Calculated properties

We ran r²SCAN on Zn2Pt9Mg in P4/mmm and found that its absorption of a small sphere in water (400 to 700 nm) is 14 μm²/μm³ and its absorption of a small sphere in water (700 to 1350 nm) is 3.8 μm²/μm³. When TaFe4Ir in F-43m is calculated with r²SCAN, the absorption of a small sphere in water (400 to 700 nm) is 12 μm²/μm³ and the absorption of a small sphere in water (700 to 1350 nm) is 3.9 μm²/μm³. When Ga3IrScY2Ge2 in Amm2 is calculated with r²SCAN, the absorption of a small sphere in water (400 to 700 nm) is 9.1 μm²/μm³ and the absorption of a small sphere in water (700 to 1350 nm) is 2.5 μm²/μm³. We ran r²SCAN on SnInRu in P4/nmm and found that its absorption of a small sphere in water (400 to 700 nm) is 10 μm²/μm³ and its absorption of a small sphere in water (700 to 1350 nm) is 3.8 μm²/μm³. When La4AgSiN in Cmcm is calculated with r²SCAN, the absorption of a small sphere in water (400 to 700 nm) is 20 μm²/μm³ and the absorption of a small sphere in water (700 to 1350 nm) is 5.6 μm²/μm³. We ran r²SCAN on Al6ZrSc5 in Immm and found that its absorption of a small sphere in water (400 to 700 nm) is 14 μm²/μm³ and its absorption of a small sphere in water (700 to 1350 nm) is 3.6 μm²/μm³. We ran r²SCAN on AuNb4C2Sb in P-6m2 and found that its absorption of a small sphere in water (400 to 700 nm) is 13 μm²/μm³ and its absorption of a small sphere in water (700 to 1350 nm) is 3.9 μm²/μm³. We ran r2SCAN+rVV10 on La2MgCBi in P4/mmm and found that its absorption of a small sphere in water (400 to 700 nm) is 12 μm²/μm³ and its absorption of a small sphere in water (700 to 1350 nm) is 7.6 μm²/μm³. We ran r²SCAN on Ga2Ir3Mg2 in R-3m and found that its absorption of a small sphere in water (400 to 700 nm) is 24 μm²/μm³ and its absorption of a small sphere in water (700 to 1350 nm) is 4.8 μm²/μm³. We ran r²SCAN on Zn2Pd2MgSc2 in C2/m and found that its absorption of a small sphere in water (400 to 700 nm) is 24 μm²/μm³ and its absorption of a small sphere in water (700 to 1350 nm) is 5.1 μm²/μm³. We ran r²SCAN on RhCoFe2 in P4/mmm and found that its absorption of a small sphere in water (400 to 700 nm) is 10 μm²/μm³ and its absorption of a small sphere in water (700 to 1350 nm) is 5.6 μm²/μm³. We ran r²SCAN on Zr6CP2 in C2/m and found that its absorption of a small sphere in water (400 to 700 nm) is 14 μm²/μm³ and its absorption of a small sphere in water (700 to 1350 nm) is 5.5 μm²/μm³. When G-phase Al16Ni7Ti6 is calculated with r²SCAN, the absorption of a small sphere in water (400 to 700 nm) is 14 μm²/μm³ and the absorption of a small sphere in water (700 to 1350 nm) is 4.2 μm²/μm³. We ran r²SCAN on Pd6YLa in P4/mmm and found that its absorption of a small sphere in water (400 to 700 nm) is 8.7 μm²/μm³ and its absorption of a small sphere in water (700 to 1350 nm) is 6.0 μm²/μm³. We ran r²SCAN on MnAgOSe in P4/nmm and found that its absorption of a small sphere in water (400 to 700 nm) is 7.0 μm²/μm³ and its absorption of a small sphere in water (700 to 1350 nm) is 27 μm²/μm³. We ran r²SCAN on AgMgBaAs2 in I-4m2 and found that its absorption of a small sphere in water (400 to 700 nm) is 11 μm²/μm³ and its absorption of a small sphere in water (700 to 1350 nm) is 10 μm²/μm³. We ran r²SCAN on In8ZnCa2 in P4/mmm and found that its absorption of a small sphere in water (400 to 700 nm) is 11 μm²/μm³ and its absorption of a small sphere in water (700 to 1350 nm) is 2.0 μm²/μm³. We ran r²SCAN on Ca4Cs3F12 in Im-3m and found that its absorption of a small sphere in water (400 to 700 nm) is 0.02 μm²/μm³ and its absorption of a small sphere in water (700 to 1350 nm) is 0.38 μm²/μm³. We ran r2SCAN+rVV10 on PtSbSe4 in C2/m and found that its absorption of a small sphere in water (400 to 700 nm) is 8.5 μm²/μm³ and its absorption of a small sphere in water (700 to 1350 nm) is 3.1 μm²/μm³. When Rh3Ru in Pm-3m is calculated with r²SCAN, the absorption of a small sphere in water (400 to 700 nm) is 5.9 μm²/μm³ and the absorption of a small sphere in water (700 to 1350 nm) is 1.5 μm²/μm³. When GaZn7Ba2 in P-4m2 is calculated with r²SCAN, the absorption of a small sphere in water (400 to 700 nm) is 20 μm²/μm³ and the absorption of a small sphere in water (700 to 1350 nm) is 4.7 μm²/μm³. We ran r²SCAN on Y8Ge5P in I-4 and found that its absorption of a small sphere in water (400 to 700 nm) is 16 μm²/μm³ and its absorption of a small sphere in water (700 to 1350 nm) is 4.8 μm²/μm³. We ran r²SCAN on Sr5Ge2Si in I4/mcm and found that its absorption of a small sphere in water (400 to 700 nm) is 14 μm²/μm³ and its absorption of a small sphere in water (700 to 1350 nm) is 3.7 μm²/μm³. We ran r²SCAN on CuMgSi in C2/m and found that its absorption of a small sphere in water (400 to 700 nm) is 11 μm²/μm³ and its absorption of a small sphere in water (700 to 1350 nm) is 5.9 μm²/μm³.